Cd1 S4 Yb2 in I4₁/amd
functional: PBEsol
density of states N(E) averaged over approximately EF ± 0.4 eV: 3.407 states/eV per atom